Simulation summary

compound; symmetry; system; functional; remark; result; measured
K2TiO3; No. 71; -; GGA-PBEsol; -; ΔEf -2.2 eV per atom; K2TiO3 (Cmcm): formation enthalpy -1610 kJ/mol
Al; Fm-3m; -; PBE+SOC; -; "density of states N(E) averaged over approximately EF ± 0.2 eV 0.394 states/eV per atom; avg. Fermi velocity vF 14.94 10⁵ m/s"; -
SnGe2Si3N8; No. 5; -; mBJ; -; me* 0.34 m_0; -
Ti2TaPd3Ge3; Amm2; +3% biaxial strain in the (100) plane; GGA-PBE; -; volume 16 Å³ per atom; -
Co5SbO8; R-3m; -; r2SCAN meta-GGA; -; net magnetization 0.2 μB per atom; -
CdN4; C2/m; -; DFT-LDA; -; ΔEf 0.0 eV per atom; -
In4GaAlP6; No. 8; -; GGA-PBEsol; -; volume 24 Å³ per atom; -
Ba2SrZr3O9; No. 65; at 5 GPa; rigid-ion Morse (force field); -; volume 14 Å³ per atom; -
HfN; No. 194; input structure in space group P63/mmc; WC; doubtful; avg. Fermi velocity vF 5.074 10⁵ m/s; -
Cs2PdBr6; Fm-3m; on the lattice of Cs2PdI6; GGA-PBEsol; -; me* 0.81 m_0; -
CdI2-type SnSe2; -; strained +5.4% in shear between [1-100] and [0001]; GW (G0W0 from PBE); -; computed min. direct gap 1.688 eV; unstrained SnSe2 (CdI2 type (C6), P-3m1): smallest direct gap 1.62 eV (direct transition, optical absorption)
Mg2Cd3Hg3S8; P222; -; r2SCAN meta-GGA; -; ΔEf -0.8 eV per atom; -